DFT results

Formula, Symmetry, System, Theory, Result
TaRhNi2, No. 119, -, GGA-PBEsol, Debye temperature (elastic) 398.9 K
Au2InO4, No. 88, lattice parameters set to Cu2InO4 values, HSE, theoretical energy band gap 0.0 eV
P2O2Se, I4/mmm, -, HSE, V/N 12 Å³/atom
LuAlCO, No. 186, -, r²SCAN, enthalpy of formation -1.9 eV atom⁻¹
SrCa3Te2S2, No. 65, (001) in-plane biaxial strain of +1.5%, r²SCAN, V/N 30 Å³/atom
Ag2Cu2Sn, No. 107, -, HSE, lowest q = 0 optical phonon frequency ν_opt (minus sign if imaginary) 66.22 cm⁻¹
Nb3RuCN2, No. 71, -, HSE03, density of electronic states g(E) within roughly 0.2 eV on either side of the Fermi level 0.502 states/eV per atom
ZrHfRu2, No. 225, -, GGA-PBEsol, electron-phonon coupling strength λ 0.148; electron mean free path λ (300 K) 35.51 nm